1. monoclinic Ag2 Ge1 Hg1 S3 Se1 (space group Cm): a learned potential, on slabs that it relaxed and DFT didn't area-weighted surface energy of the Wulff shape (MLIP-relaxed slabs, no DFT relaxation) 0.45 J/m², surface area share of the dominant form in the equilibrium morphology (slabs relaxed by ML potential, not DFT) 29 %, flatness of the Wulff polyhedron based on surface slabs relaxed only with a machine-learned force field 1.074, elongation of the equilibrium crystal shape from slabs relaxed with a machine-learned potential rather than DFT 1.09, Wulff shape sphericity (MLIP-relaxed slabs, no DFT relaxation) 0.92
2. tetragonal Pt8 V1 (space group I4/mmm): a learned potential, on slabs that it relaxed and DFT didn't area-weighted surface energy of the Wulff shape (MLIP-relaxed slabs, no DFT relaxation) 2.44 J/m², surface area share of the dominant form in the equilibrium morphology (slabs relaxed by ML potential, not DFT) 55.5 %, flatness of the Wulff polyhedron based on surface slabs relaxed only with a machine-learned force field 1, elongation of the equilibrium crystal shape from slabs relaxed with a machine-learned potential rather than DFT 1.08, Wulff shape sphericity (MLIP-relaxed slabs, no DFT relaxation) 0.94
3. monoclinic Cu2 Ge1 Hg1 Se2 Te2 (space group C2): a learned potential, on slabs that it relaxed and DFT didn't area-weighted surface energy of the Wulff shape (MLIP-relaxed slabs, no DFT relaxation) 0.48 J/m², surface area share of the dominant form in the equilibrium morphology (slabs relaxed by ML potential, not DFT) 23 %, flatness of the Wulff polyhedron based on surface slabs relaxed only with a machine-learned force field 1.22, elongation of the equilibrium crystal shape from slabs relaxed with a machine-learned potential rather than DFT 1.01, Wulff shape sphericity (MLIP-relaxed slabs, no DFT relaxation) 0.94
4. TlAs (space group P63mc): a learned potential, on slabs that it relaxed and DFT didn't area-weighted surface energy of the Wulff shape (MLIP-relaxed slabs, no DFT relaxation) 0.488 J/m², surface area share of the dominant form in the equilibrium morphology (slabs relaxed by ML potential, not DFT) 28 %, flatness of the Wulff polyhedron based on surface slabs relaxed only with a machine-learned force field 1, elongation of the equilibrium crystal shape from slabs relaxed with a machine-learned potential rather than DFT 1.26, Wulff shape sphericity (MLIP-relaxed slabs, no DFT relaxation) 0.95
5. tetragonal Cu2 Eu1 O4 (space group I4_1/a): a learned potential, on slabs that it relaxed and DFT didn't area-weighted surface energy of the Wulff shape (MLIP-relaxed slabs, no DFT relaxation) 1.447 J/m², surface area share of the dominant form in the equilibrium morphology (slabs relaxed by ML potential, not DFT) 53 %, flatness of the Wulff polyhedron based on surface slabs relaxed only with a machine-learned force field 1, elongation of the equilibrium crystal shape from slabs relaxed with a machine-learned potential rather than DFT 1.17, Wulff shape sphericity (MLIP-relaxed slabs, no DFT relaxation) 0.93
6. orthorhombic Ca3 O7 Sn2 (space group Cmc2_1): a learned potential, on slabs that it relaxed and DFT didn't area-weighted surface energy of the Wulff shape (MLIP-relaxed slabs, no DFT relaxation) 1.37 J/m², surface area share of the dominant form in the equilibrium morphology (slabs relaxed by ML potential, not DFT) 35 %, flatness of the Wulff polyhedron based on surface slabs relaxed only with a machine-learned force field 1.15, elongation of the equilibrium crystal shape from slabs relaxed with a machine-learned potential rather than DFT 1.18, Wulff shape sphericity (MLIP-relaxed slabs, no DFT relaxation) 0.90
7. monoclinic O10 P3 V2 (space group P2_1/m): a learned potential, on slabs that it relaxed and DFT didn't area-weighted surface energy of the Wulff shape (MLIP-relaxed slabs, no DFT relaxation) 1.03 J/m², surface area share of the dominant form in the equilibrium morphology (slabs relaxed by ML potential, not DFT) 38 %, flatness of the Wulff polyhedron based on surface slabs relaxed only with a machine-learned force field 1.2, elongation of the equilibrium crystal shape from slabs relaxed with a machine-learned potential rather than DFT 1.11, Wulff shape sphericity (MLIP-relaxed slabs, no DFT relaxation) 0.92
8. orthorhombic Bi6 In2 Sr5 (space group Pbam): a learned potential, on slabs that it relaxed and DFT didn't area-weighted surface energy of the Wulff shape (MLIP-relaxed slabs, no DFT relaxation) 0.56 J/m², surface area share of the dominant form in the equilibrium morphology (slabs relaxed by ML potential, not DFT) 35 %, flatness of the Wulff polyhedron based on surface slabs relaxed only with a machine-learned force field 1.315, elongation of the equilibrium crystal shape from slabs relaxed with a machine-learned potential rather than DFT 1.15, Wulff shape sphericity (MLIP-relaxed slabs, no DFT relaxation) 0.93
9. weberite-type Ag2NiCrF7 (space group Imma): a learned potential, on slabs that it relaxed and DFT didn't area-weighted surface energy of the Wulff shape (MLIP-relaxed slabs, no DFT relaxation) 0.72 J/m², surface area share of the dominant form in the equilibrium morphology (slabs relaxed by ML potential, not DFT) 54 %, flatness of the Wulff polyhedron based on surface slabs relaxed only with a machine-learned force field 1.19, elongation of the equilibrium crystal shape from slabs relaxed with a machine-learned potential rather than DFT 1.23, Wulff shape sphericity (MLIP-relaxed slabs, no DFT relaxation) 0.901
10. La5YS8 (space group I-4): a learned potential, on slabs that it relaxed and DFT didn't area-weighted surface energy of the Wulff shape (MLIP-relaxed slabs, no DFT relaxation) 0.91 J/m², surface area share of the dominant form in the equilibrium morphology (slabs relaxed by ML potential, not DFT) 17 %, flatness of the Wulff polyhedron based on surface slabs relaxed only with a machine-learned force field 1.047, elongation of the equilibrium crystal shape from slabs relaxed with a machine-learned potential rather than DFT 1, Wulff shape sphericity (MLIP-relaxed slabs, no DFT relaxation) 0.98
11. In4SbTe3 (space group I4/mmm): a learned potential, on slabs that it relaxed and DFT didn't area-weighted surface energy of the Wulff shape (MLIP-relaxed slabs, no DFT relaxation) 0.433 J/m², surface area share of the dominant form in the equilibrium morphology (slabs relaxed by ML potential, not DFT) 47 %, flatness of the Wulff polyhedron based on surface slabs relaxed only with a machine-learned force field 1, elongation of the equilibrium crystal shape from slabs relaxed with a machine-learned potential rather than DFT 1.05, Wulff shape sphericity (MLIP-relaxed slabs, no DFT relaxation) 0.89
12. CaB2O4 (space group Pbcn): a learned potential, on slabs that it relaxed and DFT didn't area-weighted surface energy of the Wulff shape (MLIP-relaxed slabs, no DFT relaxation) 0.77 J/m², surface area share of the dominant form in the equilibrium morphology (slabs relaxed by ML potential, not DFT) 33 %, flatness of the Wulff polyhedron based on surface slabs relaxed only with a machine-learned force field 1.65, elongation of the equilibrium crystal shape from slabs relaxed with a machine-learned potential rather than DFT 1.096, Wulff shape sphericity (MLIP-relaxed slabs, no DFT relaxation) 0.88
13. Y2O2(O2) (space group C2/m): a learned potential, on slabs that it relaxed and DFT didn't area-weighted surface energy of the Wulff shape (MLIP-relaxed slabs, no DFT relaxation) 1.16 J/m², surface area share of the dominant form in the equilibrium morphology (slabs relaxed by ML potential, not DFT) 57 %, flatness of the Wulff polyhedron based on surface slabs relaxed only with a machine-learned force field 1.01, elongation of the equilibrium crystal shape from slabs relaxed with a machine-learned potential rather than DFT 1.125, Wulff shape sphericity (MLIP-relaxed slabs, no DFT relaxation) 0.85
14. hexagonal Hf1 Ti3 (space group P6_3/mmc): a learned potential, on slabs that it relaxed and DFT didn't area-weighted surface energy of the Wulff shape (MLIP-relaxed slabs, no DFT relaxation) 2.25 J/m², surface area share of the dominant form in the equilibrium morphology (slabs relaxed by ML potential, not DFT) 35.7 %, flatness of the Wulff polyhedron based on surface slabs relaxed only with a machine-learned force field 1, elongation of the equilibrium crystal shape from slabs relaxed with a machine-learned potential rather than DFT 1.03, Wulff shape sphericity (MLIP-relaxed slabs, no DFT relaxation) 0.98
15. Ba2VS4 (space group P21/m): a learned potential, on slabs that it relaxed and DFT didn't area-weighted surface energy of the Wulff shape (MLIP-relaxed slabs, no DFT relaxation) 0.445 J/m², surface area share of the dominant form in the equilibrium morphology (slabs relaxed by ML potential, not DFT) 34 %, flatness of the Wulff polyhedron based on surface slabs relaxed only with a machine-learned force field 1.03, elongation of the equilibrium crystal shape from slabs relaxed with a machine-learned potential rather than DFT 1.08, Wulff shape sphericity (MLIP-relaxed slabs, no DFT relaxation) 0.88
16. orthorhombic Ca1 O4 Sc2 (space group Pnma): a learned potential, on slabs that it relaxed and DFT didn't area-weighted surface energy of the Wulff shape (MLIP-relaxed slabs, no DFT relaxation) 1.58 J/m², surface area share of the dominant form in the equilibrium morphology (slabs relaxed by ML potential, not DFT) 35 %, flatness of the Wulff polyhedron based on surface slabs relaxed only with a machine-learned force field 1.08, elongation of the equilibrium crystal shape from slabs relaxed with a machine-learned potential rather than DFT 1.06, Wulff shape sphericity (MLIP-relaxed slabs, no DFT relaxation) 0.933
17. orthorhombic Ag1 Co2 La2 (space group Cmmm): a learned potential, on slabs that it relaxed and DFT didn't area-weighted surface energy of the Wulff shape (MLIP-relaxed slabs, no DFT relaxation) 1.18 J/m², surface area share of the dominant form in the equilibrium morphology (slabs relaxed by ML potential, not DFT) 16 %, flatness of the Wulff polyhedron based on surface slabs relaxed only with a machine-learned force field 1.277, elongation of the equilibrium crystal shape from slabs relaxed with a machine-learned potential rather than DFT 1.02, Wulff shape sphericity (MLIP-relaxed slabs, no DFT relaxation) 0.96
18. Hg4CdTeS4 (space group I-4m2), face: (1 1 10): a learned potential, on slabs that it relaxed and DFT didn't area-weighted surface energy of the Wulff shape (MLIP-relaxed slabs, no DFT relaxation) 0.341 J/m², surface area share of the dominant form in the equilibrium morphology (slabs relaxed by ML potential, not DFT) 41 %, flatness of the Wulff polyhedron based on surface slabs relaxed only with a machine-learned force field 1.47, elongation of the equilibrium crystal shape from slabs relaxed with a machine-learned potential rather than DFT 1, Wulff shape sphericity (MLIP-relaxed slabs, no DFT relaxation) 0.89, {1 1 10} share of the equilibrium crystal shape's surface, from slabs relaxed with a machine-learned potential rather than DFT 41 %
19. tetragonal Cu1 Hf1 Ti1 (space group P4/nmm): a learned potential, on slabs that it relaxed and DFT didn't area-weighted surface energy of the Wulff shape (MLIP-relaxed slabs, no DFT relaxation) 2.20 J/m², surface area share of the dominant form in the equilibrium morphology (slabs relaxed by ML potential, not DFT) 32 %, flatness of the Wulff polyhedron based on surface slabs relaxed only with a machine-learned force field 1.1, elongation of the equilibrium crystal shape from slabs relaxed with a machine-learned potential rather than DFT 1, Wulff shape sphericity (MLIP-relaxed slabs, no DFT relaxation) 0.97
20. tetragonal Ag1 Al1 Cd2 Se4 (space group I-42m), face: (0 0 1): a learned potential, on slabs that it relaxed and DFT didn't area-weighted surface energy of the Wulff shape (MLIP-relaxed slabs, no DFT relaxation) 0.54 J/m², surface area share of the dominant form in the equilibrium morphology (slabs relaxed by ML potential, not DFT) 37 %, flatness of the Wulff polyhedron based on surface slabs relaxed only with a machine-learned force field 1, elongation of the equilibrium crystal shape from slabs relaxed with a machine-learned potential rather than DFT 1.02, Wulff shape sphericity (MLIP-relaxed slabs, no DFT relaxation) 0.94, proportion of the equilibrium habit covered by {001} faces, based on MLP-relaxed slabs without DFT re-relaxation 7.4 %
21. 2H delafossite CuCrO2: a learned potential, on slabs that it relaxed and DFT didn't area-weighted surface energy of the Wulff shape (MLIP-relaxed slabs, no DFT relaxation) 1.58 J/m², surface area share of the dominant form in the equilibrium morphology (slabs relaxed by ML potential, not DFT) 65 %, flatness of the Wulff polyhedron based on surface slabs relaxed only with a machine-learned force field 1, elongation of the equilibrium crystal shape from slabs relaxed with a machine-learned potential rather than DFT 1.607, Wulff shape sphericity (MLIP-relaxed slabs, no DFT relaxation) 0.90
22. orthorhombic Ba2LaCu3O7: a learned potential, on slabs that it relaxed and DFT didn't area-weighted surface energy of the Wulff shape (MLIP-relaxed slabs, no DFT relaxation) 1.064 J/m², surface area share of the dominant form in the equilibrium morphology (slabs relaxed by ML potential, not DFT) 44 %, flatness of the Wulff polyhedron based on surface slabs relaxed only with a machine-learned force field 1.02, elongation of the equilibrium crystal shape from slabs relaxed with a machine-learned potential rather than DFT 1.06, Wulff shape sphericity (MLIP-relaxed slabs, no DFT relaxation) 0.95
23. pseudowollastonite-type SrSiO3: a learned potential, on slabs that it relaxed and DFT didn't area-weighted surface energy of the Wulff shape (MLIP-relaxed slabs, no DFT relaxation) 0.95 J/m², surface area share of the dominant form in the equilibrium morphology (slabs relaxed by ML potential, not DFT) 25 %, flatness of the Wulff polyhedron based on surface slabs relaxed only with a machine-learned force field 1.09, elongation of the equilibrium crystal shape from slabs relaxed with a machine-learned potential rather than DFT 1.356, Wulff shape sphericity (MLIP-relaxed slabs, no DFT relaxation) 0.91
24. orthorhombic Cr1 O2 (space group Pnma): a learned potential, on slabs that it relaxed and DFT didn't area-weighted surface energy of the Wulff shape (MLIP-relaxed slabs, no DFT relaxation) 0.85 J/m², surface area share of the dominant form in the equilibrium morphology (slabs relaxed by ML potential, not DFT) 26 %, flatness of the Wulff polyhedron based on surface slabs relaxed only with a machine-learned force field 1.2, elongation of the equilibrium crystal shape from slabs relaxed with a machine-learned potential rather than DFT 1.06, Wulff shape sphericity (MLIP-relaxed slabs, no DFT relaxation) 0.95